Simulation summary

r2SCAN run on low-density amorphous InGaZnO4 (4.75 g/cm³), Zn atom (bonded to 4 O at 1.90 to 2.10 Å), melt-quench model no. 1, without defects (remark: such values missed their lab check; a learned potential made the glass) finished: zinc-67 quadrupolar coupling C_Q = 26.8 MHz, electric-field-gradient (EFG) asymmetry η = 0.65